compound & symmetry & functional & remark & result \\
\hline
intermetallic LiYPd$_{2}$Bi$_{2}$ & P6$_{3}$/mmc & DFT (r2SCAN) & - & density ρ 9.31 g/cm3; energy above the lowest-energy combination of other phases 115 meV atom⁻¹; cohesive energy of the solid 3.72 eV per atom; N(E$_{F}$) 0.40 per eV per atom \\
Li3Pt3H4 & Pmmm & DFT (r2SCAN) & - & ΔH$_{f}$ -0.5 eV per atom \\
Ho$_{9}$Ti$_{6}$TaO$_{28}$ (holmium titanium tantalum oxide) & P1 & DFT (r2SCAN) & 4f levels left out & calculated VBM–CBM gap 3.5 eV \\
Rb$_{2}$TiO$_{3}$ (rubidium titanium oxide) & Cmcm & DFT (r2SCAN) & - & ΔH$_{f}$ -2.6 eV per atom \\